{"formula": "low-density a-InGaZnO4 (ρ = 5.24 g/cm³)", "case": "Zn atom (bonded to 4 O; 2.36 Å from the defect) at interstitial H (charge -1; as a hydroxyl; nearest metals Zn at 2.4 Å, Zn at 2.4 Å, Ga at 2.6 Å, In at 2.9 Å and In at 3.5 Å)", "xc": "DFT (r2SCAN)", "remark": "not checked against measurements; a learned potential made the glass; it may ionize in a larger cell; metals trap two of the electrons, and in HSE06 such forms are almost never as stable as charge +1; without the cell's charged background, about 0.2 eV higher per unit of positive charge; with the core hole its sign may differ", "initial-state Zn 1s binding-energy shift (relative to its element's mean in the defect-free film) [eV]": -0.10, "initial-state Zn 1s binding-energy shift (relative to the same atom without the defect) [eV]": 0.10}
{"formula": "amorphous In-Ga-Zn oxide (In:Ga:Zn = 1:1:4)", "case": "Zn atom (bonded to 4 O; to 5 O without the defect; 2.69 Å from the defect) at interstitial H (charge +1; as a hydroxyl; nearest metals Ga at 2.5 Å, Zn at 2.5 Å, Zn at 2.6 Å, Zn at 2.7 Å and In at 2.8 Å)", "xc": "DFT (r2SCAN)", "remark": "not checked against measurements; a learned potential made the glass; without the cell's charged background, about 0.2 eV higher per unit of positive charge; with the core hole its sign may differ", "initial-state Zn 1s binding-energy shift (relative to its element's mean in the defect-free film) [eV]": 0.33, "initial-state Zn 1s binding-energy shift (relative to the same atom without the defect) [eV]": 0.03}
{"formula": "amorphous In-Ga-Zn oxide (In:Ga:Zn = 4:1:1)", "case": "Zn atom (bonded to 5 O; to 4 O without the defect; 2.74 Å from the defect) at interstitial H (charge -1; as a hydroxyl; nearest metals Zn at 2.3 Å, Ga at 2.5 Å, In at 2.5 Å, Zn at 2.7 Å and Ga at 2.8 Å)", "xc": "DFT (r2SCAN)", "remark": "not checked against measurements; a learned potential made the glass; it may ionize in a larger cell; metals trap two of the electrons, and in HSE06 such forms are almost never as stable as charge +1; without the cell's charged background, about 0.2 eV higher per unit of positive charge; with the core hole its sign may differ", "initial-state Zn 1s binding-energy shift (relative to its element's mean in the defect-free film) [eV]": -0.06, "initial-state Zn 1s binding-energy shift (relative to the same atom without the defect) [eV]": -0.23}
{"formula": "amorphous indium gallium zinc oxide with an atomic ratio of In:Ga:Zn = 10:1:1", "case": "Zn atom (bonded to 4 O; 2.62 Å from the defect) at interstitial H (charge -1; as a hydroxyl; nearest metals Ga at 2.4 Å, In at 2.4 Å, Zn at 2.6 Å, In at 2.8 Å and In at 3.1 Å)", "xc": "DFT (r2SCAN)", "remark": "not checked against measurements; a learned potential made the glass; metals trap two of the electrons, and in HSE06 such forms are almost never as stable as charge +1; includes a lasting rearrangement of the glass; without the cell's charged background, about 0.2 eV higher per unit of positive charge; with the core hole its sign may differ", "initial-state Zn 1s binding-energy shift (relative to its element's mean in the defect-free film) [eV]": 0.26, "initial-state Zn 1s binding-energy shift (relative to the same atom without the defect) [eV]": 0.23}
{"formula": "amorphous indium gallium zinc oxide with an atomic ratio of In:Ga:Zn = 1:1:2", "case": "Zn atom (bonded to 4 O; 2.59 Å from the defect) at an O vacancy holding two H (charge +2; as one H on metal and a hydroxyl; the missing O was bonded to 2 In and 2 Zn; nearest metals In at 2.0 Å, Zn at 2.5 Å, In at 2.8 Å, Zn at 3.1 Å and Zn at 3.5 Å)", "xc": "DFT (r2SCAN)", "remark": "not checked against measurements; a learned potential made the glass; without the cell's charged background, about 0.2 eV higher per unit of positive charge; with the core hole its sign may differ", "initial-state Zn 1s binding-energy shift (relative to its element's mean in the defect-free film) [eV]": 0.18, "initial-state Zn 1s binding-energy shift (relative to the same atom without the defect) [eV]": 0.42}
{"formula": "amorphous In-Zn oxide (In:Zn = 1:3)", "case": "Zn atom (bonded to 4 O; 2.94 Å from the defect) at interstitial H (charge -1; as H on metal; nearest metals Zn at 1.8 Å, Zn at 1.9 Å, In at 2.1 Å, Zn at 2.9 Å and Zn at 3.0 Å)", "xc": "DFT (r2SCAN)", "remark": "not checked against measurements; a learned potential made the glass; usually not the lowest form at this charge; without the cell's charged background, about 0.2 eV higher per unit of positive charge; with the core hole its sign may differ", "initial-state Zn 1s binding-energy shift (relative to its element's mean in the defect-free film) [eV]": -0.10, "initial-state Zn 1s binding-energy shift (relative to the same atom without the defect) [eV]": 0.02}
{"formula": "amorphous indium gallium zinc oxide with an atomic ratio of In:Ga:Zn = 1:3:2", "case": "Zn atom (bonded to 5 O; 2.86 Å from the defect) at interstitial H (charge +1; as a hydroxyl; nearest metals Ga at 2.4 Å, Zn at 2.6 Å, In at 2.6 Å, Ga at 2.7 Å and Zn at 2.9 Å)", "xc": "DFT (r2SCAN)", "remark": "not checked against measurements; a learned potential made the glass; without the cell's charged background, about 0.2 eV higher per unit of positive charge; with the core hole its sign may differ", "initial-state Zn 1s binding-energy shift (relative to its element's mean in the defect-free film) [eV]": -0.02, "initial-state Zn 1s binding-energy shift (relative to the same atom without the defect) [eV]": 0.04}
{"formula": "amorphous Ga-Zn oxide (Ga:Zn = 1:2)", "case": "Zn atom (bonded to 5 O; to 4 O without the defect; 3.72 Å from the defect) at interstitial H (charge -1; as H on metal; nearest metals Zn at 1.6 Å, Zn at 1.6 Å, Zn at 2.6 Å, Zn at 2.8 Å and Zn at 3.5 Å)", "xc": "DFT (r2SCAN)", "remark": "not checked against measurements; a learned potential made the glass; usually not the lowest form at this charge; includes a lasting rearrangement of the glass; without the cell's charged background, about 0.2 eV higher per unit of positive charge; with the core hole its sign may differ", "initial-state Zn 1s binding-energy shift (relative to its element's mean in the defect-free film) [eV]": 0.20, "initial-state Zn 1s binding-energy shift (relative to the same atom without the defect) [eV]": 0.38}